La₂OS (space group R3̄m, rhombohedral) by DFT-r2SCAN → magnetization M 0.00 μB/atom
SrPtSiO₅ (space group C2/c, monoclinic) by DFT-r2SCAN → magnetization M 0.00 μB/atom
Ta₂WS₆ (space group P6₃/mcm, hexagonal) by DFT-PBEsol → magnetization M 0.00 μB/atom
Sc₆AsS₃ (space group P2₁/m, monoclinic) by DFT-r2SCAN → magnetization M 0.00 μB/atom